First-principles data

## InAl3AsSb3 (space group Amm2)
PBEsol results
electron effective mass m*: 0.05 mₑ

## rhombohedral Sc₂Se₃ (space group R3̄c, No. 167)
MVS results
electron effective mass m*: 1.14 mₑ

## Na2InGaSe4 (space group I-4)
r2SCAN results
electron effective mass m*: 0.24 mₑ

## Ge2O3 (space group P21/c)
PBEsol results
electron effective mass m*: 0.91 mₑ

## orthorhombic ordered Mg₀.₅Cd₀.₂₅Hg₀.₂₅S₀.₅Se₀.₅ (space group Pmm2, No. 25)
PBEsol results
electron effective mass m*: 0.14 mₑ

## Cu2CoSiS4 (space group Pc)
r2SCAN+rVV10 results
remark: not the ground state; doubtful
electron effective mass m*: 1.88 mₑ

## monoclinic Al₂ScYN₄ (space group C2/m, No. 12)
PBEsol results
remark: doubtful
electron effective mass m*: 0.33 mₑ

## orthorhombic AgLiY₂Sr₂Se₆ (space group Amm2, No. 38)
r2SCAN+SOC results
electron effective mass m*: 0.60 mₑ